At the r²SCAN+rVV10 level, the reaction Ta(NMe2)5 → Ta(NMe2)4* + NMe2* (Ta(NMe2)5 = pentakis(dimethylamido)tantalum) on amorphous Al2O3 film surface with an areal OH density of 7.2/nm² (1.11 nm² supercell) (remark: crowded by its periodic images; one patch of a glass that a learned potential made; other bonds change too; the slab has a lower form) shows a Ta–O separation at the saddle point for the bond that forms of 2.23 Å, a N–Al separation at the saddle point for the bond that forms of 1.89 Å, a Ta–N separation at the saddle point for the bond that breaks of 2.66 Å and a lower limit of the transition-state imaginary frequency of 42 cm^-1.